First-principles data

Within B3LYP-D4/C-PCM with no outer waters, [WF3(OH)2(H2O)]− in water (octahedral, triplet) (remark: a species may have a lower form) is found to have a bond length d(W-F) of 2.013 angstrom, a tungsten–hydroxide bond length of 1.974 angstrom and a distance between tungsten and the coordinated water oxygen of 2.202 angstrom.